Computed values

According to HSE06, ZrHfNbN₃ (zirconium hafnium niobium nitride) (space group P3m1, no. 156) (remark: without LO-TO splitting) has a top optical phonon of 555 cm-1.
At the r2SCAN+D3(BJ)-ATM level, hexagonal Al₄SiC₄ (remark: without LO-TO splitting) shows a top optical phonon of 922 cm-1.
At the PET-OMat-S (machine-learned potential) level, HfZrMoIr intermetallic (space group F4̄3m, no. 216) (remark: without LO-TO splitting) shows a top optical phonon of 193 cm-1.
According to HSE06, SrRuP (strontium ruthenium phosphide) (space group P4/nmm, no. 129) ((001) in-plane biaxial strain of -2.4%, no out-of-plane cell relaxation) (remark: without LO-TO splitting) has a top optical phonon of 396 cm-1.
According to HSE06, Na₄Au₂PAs (space group Amm2, no. 38) (remark: without LO-TO splitting) has a top optical phonon of 328 cm-1.
According to r²SCAN, TiCu3 (space group Pmmn) (remark: without LO-TO splitting) has a top optical phonon of 276 cm-1.
According to HSE06, WPtAg intermetallic (space group P4/nmm, no. 129) (biaxial ε_∥ = +1.2%, (001) plane) (remark: without LO-TO splitting) has a top optical phonon of 222 cm-1.
At the PBEsol level, Sc₂AlF₉ (scandium aluminum fluoride) (space group P3̄m1, no. 164) (remark: without LO-TO splitting) shows a top optical phonon of 686 cm-1.
At the r²SCAN level, RbAuF6 (space group R-3m) (on the lattice of CsAuF6) (remark: without LO-TO splitting) shows a top optical phonon of 620 cm-1.
According to HSE06, SrAg₂S₂ (strontium silver sulfide) (space group I4₁/amd, no. 141) (under uniaxial strain of -2% in the [110] direction) (remark: without LO-TO splitting) has a top optical phonon of 339 cm-1.
At the PET-OMat-S (machine-learned potential) level, SnGeSe₄ (space group C2, no. 5) (under uniaxial strain of -3% in the [100] direction) (remark: without LO-TO splitting) shows a top optical phonon of 270 cm-1.
At the MACE-MPA-0 (machine-learned potential) level, WPtCu intermetallic (space group P4/nmm, no. 129) (biaxial ε_∥ = -2%, (110) plane) (remark: without LO-TO splitting) shows a top optical phonon of 221 cm-1.